Calculated properties

Task: estimate the HISS result for Y3Mn2In3 in P-62m.
Answer: total magnetic moment per atom 1.13 μB per atom

Task: estimate the r²SCAN result for tetragonal Ca$_4$Zr$_3$O$_{10}$ in I4/mmm (with the lattice vectors of Sr$_4$Zr$_3$O$_{10}$).
Answer: threshold energy for strong absorption (10 per micrometer) 4.660 eV, reflectance R at λ = 589 nm 12.27 %, real refractive index (589 nm) 2.078, extinction coefficient at 589 nm 0.000, real refractive index (193 nm) 2.129 and extinction coefficient at 193 nm 1.484

Task: estimate the HSE result for tetragonal BaYAlO$_4$ in I4mm (with the lattice vectors of BaLaAlO$_4$).
Answer: theoretical smallest direct gap 5.092 eV

Q: What does PBEsol+DMFT give for cubic ReNiSn in P-43m?
A: The theoretical band gap E$_g$ is 0.00 eV.